[r2SCAN] SbO(AsO4) (space group P212121, #19), (010) surface, O termination above OAs, half a layer of O, O, Sb, O and O, from the bulk band edges: ionization energy = 11.50 eV
[HSE06] K2PO3F (dipotassium monofluorophosphate) (space group Pnma, #62), (001) surface, O (out of OF) termination above F (out of OF), K, P, 2 O, K, K, 2 O, P, K, OF, OF and K, from the bulk band edges: ionization energy = 7.20 eV
[HSE06] AgIn3As2S2 (space group P-4m2, #115), (114) surface, AgIn3As2S2 termination above AgIn3As2S2, from the bulk band edges: ionization energy = 5.59 eV
[HSE06] CaZn3(CO3)4 (space group R32, #155), (10-11) surface, 2 O termination above Zn, from the bulk band edges: ionization energy = 8.09 eV